Simulation summary

orthorhombic SnGeSe2 (#31) by r2SCAN => r²SCAN mean in-plane hole mass 0.20 m₀